{"compound": "pre-reaction complex of the gas-phase insertion Nb(CH3)3Cl2 + SiCl2 → Nb(SiCl2CH3)(CH3)2Cl2", "system": "singlet spin state", "method": "ωB97X-D3(BJ)", "entropy at 298 K and 1 bar relative to the separated reactants [J/(mol K)]": -173.6, "Nb-Cl distance (additional bond between the two reactants) [Å]": 2.81, "Nb-Cl Mayer bond order (additional bond between the two reactants)": 0.41, "Cl-Si distance (additional bond between the two reactants) [Å]": 2.37, "Cl-Si Mayer bond order (additional bond between the two reactants)": 0.59, "total Hirshfeld charge on the first reactant's atoms [e]": 0.10}
{"compound": "pre-reaction complex of the gas-phase protolysis TaClF4 + HCl → TaCl2F3 + HF", "system": "singlet spin state", "method": "ωB97X-D3(BJ)", "entropy at 298 K and 1 bar relative to the separated reactants [J/(mol K)]": -124.6, "total Hirshfeld charge on the first reactant's atoms [e]": -0.22}
{"compound": "pre-reaction complex of the gas-phase protolysis WO(NH2)3Cl + NH3 → WO(NH2)4 + HCl", "system": "singlet spin state", "method": "ωB97X-D3(BJ)", "entropy at 298 K and 1 bar relative to the separated reactants [J/(mol K)]": -135.3, "total Hirshfeld charge on the first reactant's atoms [e]": -0.24}
{"compound": "post-reaction complex of the ligand exchange IrCl3 + Al(C2H5)3 → Ir(C2H5)Cl2 + Al(C2H5)2Cl in the gas phase", "system": "triplet state", "method": "ωB97X-D3(BJ)", "entropy at 298 K and 1 bar relative to the separated reactants [J/(mol K)]": -188.5, "Cl-Al distance (additional bond between the two reactants) [Å]": 2.33, "Cl-Al Mayer bond order (additional bond between the two reactants)": 0.58, "total Hirshfeld charge on the first reactant's atoms [e]": -0.03, "net spin population on the first reactant's atoms": 1.90}
{"compound": "an intermediate of the gas-phase ligand exchange VCl4 + AlH(CH3)2 → VHCl3 + Al(CH3)2Cl", "system": "doublet, with both the old and the new bonds", "method": "ωB97X-D3(BJ)", "entropy at 298 K and 1 bar relative to the separated reactants [J/(mol K)]": -157.0, "V-Al distance (additional bond between the two reactants) [Å]": 2.97, "V-Al Mayer bond order (additional bond between the two reactants)": 0.22, "total Hirshfeld charge on the first reactant's atoms [e]": -0.09, "net spin population on the first reactant's atoms": 1.03}
{"compound": "reactant complex of the gas-phase ligand exchange AlHF2 + AlH3 → AlH2F + AlH2F", "system": "singlet spin state", "method": "ωB97X-D3(BJ)", "entropy at 298 K and 1 bar relative to the separated reactants [J/(mol K)]": -146.7, "Al-Al distance (additional bond between the two reactants) [Å]": 2.55, "Al-Al Mayer bond order (additional bond between the two reactants)": 0.39, "H-Al distance (additional bond between the two reactants) [Å]": 1.75, "H-Al Mayer bond order (additional bond between the two reactants)": 0.46, "total Hirshfeld charge on the first reactant's atoms [e]": -0.06}
{"compound": "the product complex of the gas-phase ligand exchange WO(CH3)2F2 + Al(CH3)3 → WO(CH3)3F + Al(CH3)2F", "system": "singlet", "method": "ωB97X-D3(BJ) (ωB97X-V for some structures)", "entropy at 298 K and 1 bar relative to the separated reactants [J/(mol K)]": -184.7}
{"compound": "the reactant complex of the gas-phase ligand exchange ReCl5 + SiH2Cl2 → ReHCl4 + SiHCl3", "system": "triplet", "method": "ωB97X-D3(BJ)", "entropy at 298 K and 1 bar relative to the separated reactants [J/(mol K)]": -136.1, "total Hirshfeld charge on the first reactant's atoms [e]": 0.08, "net spin population on the first reactant's atoms": 1.99}